Simulation summary

compound  case  functional  remark  result
single gas-phase pair of neutral Sc and Mo atoms  lowest electronic state found, head-on collision, by centre-of-mass energy  scalar-relativistic PBE0  not checked against measurements  closest-approach distance at 1000 eV 0.575 Å; closest-approach distance at 3000 eV 0.3948 Å
dissociative ionization of gaseous NiPr by electron impact to give rearranged (CH$_3$)$_2$CN⁺, neutral H and 2 outgoing electrons  parent molecule: isopropylnitrene  PBE0-D3(BJ)//ωB97X-D3(BJ)  not checked against measurements  reaction threshold energy from thermochemistry at 0 K 7.47 eV
monoclinic HfO2(001) between Ti3AlC(001) electrodes  Hf atom (bonded to 5 O at 1.98 to 2.25 Å; 2.7 Å into the monoclinic HfO2(001) from the electrode's outer plane) in a stack  DFT (r2SCAN)  one small model of the interface; the stack's own moments are left out  q$_{Bader}$(Hf) in the ground state 2.35 e; change in the atom's electron count on creating its core hole, for bands within about 1 eV of the Fermi level 0.72
β-silicon nitride  N vacancy defect adjacent to a P-for-Si substitution, charge +1, spin 1/2, on the N site with 3 Si at a mean 1.74 Å, about C1 symmetry, nucleus: Si with 3 N at 1.72 to 1.75 Å, 3.1 Å from the atom with the most spin  hybrid DFT (HSE06)  this charge is never the stable one  Voronoi atomic spin population ρ 0.142 electrons; s-orbital spin population in the atom's PAW sphere 0.015 electrons; p-orbital spin population in the atom's PAW sphere 0.035 electrons; d-orbital spin population in the atom's PAW sphere 0.010 electrons
rock salt Al0.75Sc0.25N with Hf on 18.8% of the cation sites and compensating vacancies on 6.25% of the cation sites  stress-free, one quasi-random Al24Sc12Hf9N48 cell  HSE06 on r2SCAN+rVV10 geometries  not checked against measurements  valence-band-edge shift from the wurtzite phase, referenced to the anions 0.11 eV; shift of the conduction band minimum from its wurtzite-phase value, referenced to the anions -1.17 eV
the reaction SiCl2CH3* → SiClCH3* + Cl* on Co/Si-terminated CoSi(100)  -  rev-vdW-DF2  -  TS Si···Cl distance (bond cleavage) 2.67 Å; ν‡ (magnitude of the imaginary frequency, fixed slab) 76 cm^-1; net charge on the adsorbate at the saddle point (Bader partitioning) -0.24 e; zero-point energy correction to the forward activation energy -0.02 eV
surface reaction Mo(CO)$_2$(ads) → Mo(CO)(ads) + CO(ads) on Mo/N-terminated β-Mo$_2$N(001)  -  optB88-vdW//rev-vdW-DF2  this method puts whole depositions too far uphill; the surface itself rearranges  Δ$_r$E for separately adsorbed species 0.82 eV
diffusion of the B interstitial or interstitialcy along the Σ5 (210)[001] symmetric tilt grain boundary in diamond-cubic Si  charge 0  hybrid DFT (HSE06)  not checked against measurements  ΔE$_m$ ([001]) 1.06 eV; ΔE$_m$ ([1$\bar{2}$0]) 1.12 eV; lowest-direction migration energy relative to bulk 0.75 eV; migration barrier in the easiest direction minus the bulk's, plus the segregation energy -0.44 eV
Pca2₁ HfO$_2$ with 6.25% Ce on the cation sites  (001) film at +3% biaxial strain, one quasi-random Hf30Ce2O64 cell, single domain, axis 1 the long one and 3 along the polarization as counted from fluorite  DFT (LDA)  not checked against measurements  33 component of the piezoelectric stress tensor e -2.44 C/m²; 31 component of the piezoelectric stress tensor e -3.04 C/m²; 32 component of the piezoelectric stress tensor e -1.92 C/m²; 15 component of the piezoelectric stress tensor e -0.59 C/m²; 24 component of the piezoelectric stress tensor e 0.43 C/m²
aqueous cleavage of the Si-O bond of Si(CH3)(OH)2-OSiH3 (a cluster model of a low-k organosilicate) by NH2OH (by its O)  3 further explicit waters, etchant at 1 mol/L, associative path  ωB97M-V/C-PCM//B3LYP-D4  this method missed its lab check; the change with temperature is unreliable  base-10 logarithm of the per-bond Eyring rate in s⁻¹ at 80 °C and an etchant concentration of 1 mol L⁻¹ -3.7
reaction Mo(N(CH3)2)* → Mo(CH3NCH2)* + H* on Si-terminated Mo3Si(110)  -  RPBE//rev-vdW-DF2  this method puts whole depositions too far uphill  Δ$_r$E for separately adsorbed species 0.49 eV
EI fragmentation of gaseous Pt(OAc) to Pt⁺ (Pt(OAc) + e⁻ → Pt⁺ + OAc + 2e⁻)  -  PBE0-D3(BJ)//ωB97X-D3(BJ)  not checked against measurements; includes a large, rough spin-orbit shift  reaction threshold energy from thermochemistry at 0 K 11.82 eV